| compound | symmetry | case | experiment | theory | ΔH<sub>f</sub> [eV/atom] |
|---|---|---|---|---|---|
| Ba<sub>2</sub>IrPtSi<sub>2</sub> | P2<sub>1</sub> | - | - | DFT-r2SCAN | -0.92 |
| chalcopyrite CuGaS<sub>2</sub> | - | - | - | r2SCAN+rVV10 | -0.71 |
| Rb<sub>4</sub>U<sub>5</sub>O<sub>15</sub> | P4/mmm | - | - | DFT-r2SCAN | -3.19 |
| Hf<sub>2</sub>Ti<sub>6</sub>C<sub>3</sub>N<sub>4</sub> | P4<sub>3</sub>32 | - | - | DFT-r2SCAN | -1.50 |
| Mn(OH)F | P-3m1 | - | - | r2SCAN+U+rVV10 | -1.98 |
| CaY<sub>2</sub>HfSe<sub>6</sub> | C2/m | spin polarization neglected | - | r2SCAN+rVV10 | -2.01 |
| NaSc8(NH)(NH2)3F20 | Pm | - | - | DFT-r2SCAN | -3.09 |
| La<sub>2</sub>(CN<sub>2</sub>)<sub>3</sub> | C2/m | - | La2(CN2)3 (phase not stated): formation enthalpy = -229 kcal/mol (298 K) | DFT-HSE06 | -0.82 |
| SrY5V6O24 | I-4m2 | - | - | r2SCAN+U | -3.08 |
| La2Be2SiO7 | C2/c | - | - | DFT-r2SCAN | -3.37 |
| Ti<sub>7</sub>MoN<sub>8</sub> | Immm | - | - | DFT-r2SCAN | -1.74 |
| Sc<sub>2</sub>CuC<sub>2</sub> | I4/mmm | - | - | DFT-r2SCAN | -0.34 |
| CaCo<sub>7</sub>Si<sub>3</sub> | I4/mmm | - | - | DFT-r2SCAN | -0.32 |
| KMnS<sub>2</sub> | C2/c | - | - | DFT-r2SCAN | -1.14 |
| Sc<sub>2</sub>Mg<sub>2</sub>Zr<sub>2</sub>Nb<sub>4</sub>CuAl<sub>9</sub> | R-3m | - | - | DFT-PBEsol | -0.34 |
| KNa11BiNb3O16 | P1 | - | - | DFT-r2SCAN | -2.18 |